Calculated properties

BiPd8P2 in C2/m / r2SCAN / elastic stiffness constant C11: 228 GPa / elastic stiffness constant C12: 109 GPa / elastic stiffness constant C13: 130 GPa / elastic stiffness constant C22: 234 GPa / elastic stiffness constant C23: 125 GPa / elastic stiffness constant C33: 184 GPa